| Compound | Symmetry | Theory | Result |
|---|---|---|---|
| monoclinic RhHf₂Ge₂ | C2/m, No. 12 | DFT-r2SCAN | DOS(EF) 0.36 per eV per atom |
| monoclinic Al₃Ta₄Hf₂C₃ | C2/c, No. 15 | DFT-r2SCAN | average QTAIM charge of Hf 1.56 e; average QTAIM charge of Ta 1.05 e; average QTAIM charge of Al -0.39 e; average QTAIM charge of C -2.04 e |
| monoclinic Pu₃K₂Cl₈ | C2/m, No. 12 | DFT-HSE06 | calculated smallest valence-to-conduction band separation at the same k-point 0.52 eV |
| tetragonal Co₃Fe | I4/mmm, No. 139 | DFT-r2SCAN | width of the energy range where the principal components of Re ε differ in sign 0.00 eV; avg. Im ε_inter for λ from 800 to 2500 nm 28 |
| monoclinic TaCa₂Na₃Se₆ | C2/m, No. 12 | r²SCAN+rVV10 | formation energy -1.54 eV per atom |
| tetragonal Pt₄Pd₄Mg | I4/mmm, No. 139 | DFT-r2SCAN | palladium 4d density of states at the Fermi energy per eV per palladium atom 1.00; platinum 5d density of states at the Fermi energy per eV per platinum atom 1.20 |
| rhombohedral YFrTe₂ | R3̄m, No. 166 | r²SCAN shifted to the HSE06 gap + SOC | no(589 nm) 2.89; nc(589 nm) 2.77 |
| monoclinic MoNa₃F₇ | Cm, No. 8 | r²SCAN+U | E_VBM − E_VBM(opposite spin) 2.13 eV; fully spin-polarised energy range at the bottom of the conduction band 0.81 eV |
| monoclinic C₁₈H₁₆FNO | P2₁, No. 4 | DFT-HSE06 | calculated energy gap 4.07 eV |
| YWN3 | Pmc21 | r²SCAN shifted to the HSE06 gap | index of refraction along a at a wavelength of 589 nm 3.01; refractive index n along [010] at λ = 589 nm 3.11; nc(589 nm) 2.83 |
| trigonal Pd₂UP₂ | P3̄m1, No. 164 | DFT-r2SCAN | saturation magnetization 0.33 T; spin polarization P at the Fermi energy 37 % |
| monoclinic RaP₂ | P2₁/c, No. 14 | r²SCAN+rVV10 | atomic volume 28.3 Å^3/atom |